Computed values

Formula & Space group & Functional & Result \\
\hline
Bi6O8Se & R-3 & r2SCAN meta-GGA & median photon energy of the optical transitions 5.193 eV \\
CaZn7O12 & Im-3 & HSE06 hybrid DFT & calculated band gap 0.00 eV \\